Simulation summary

Crystal & Space group & System & Functional & Remark & Result \\
\hline
orthorhombic copper aluminium diselenide & Pmn2$_{1}$ & - & SG4 & - & formation energy -0.48 eV atom⁻¹ \\
Pd2AuTl & P42/mmc & at 4 GPa & WC & - & density of states within about 0.4 eV of the Fermi energy 0.366 states/eV per atom \\
tetragonal Hf$_{2}$RuV & P4/mmm & - & r2SCAN meta-GGA & not the ground state & formation energy -0.43 eV atom⁻¹ \\
tetragonal O$_{4}$TiV & I4$_{1}$md & - & r2SCAN meta-GGA & - & volume per atom 10.2 Å³ per atom \\
rhombohedral ordered Sn$_{0.25}$Ge$_{0.75}$ & R3m & at 1 GPa & optB88-vdW & - & calculated bandgap 0.00 eV \\
rhombohedral potassium hexafluorophosphate & R$\bar{3}$ & +3.6% shear strain between [0001] and [11-20] & HSE06 hybrid DFT & - & average electron effective mass 0.59 m0 \\
tetragonal Cu$_{2}$PtSc$_{3}$ & P4/mmm & - & MACE-MPA-0 (machine-learned potential) & - & c$_{44}$ 49.65 GPa; VRH Poisson's ratio 0.297; longitudinal wave velocity of the polycrystalline aggregate 4.616 km s⁻¹; v$_{t}$ (polycrystal) 2.482 km s⁻¹; θ$_{D}$ from elastic constants 317.9 K \\
In5AlAs4Sb2 & Pmm2 & - & r2SCAN meta-GGA & - & volume per atom 29.6 Å³ per atom \\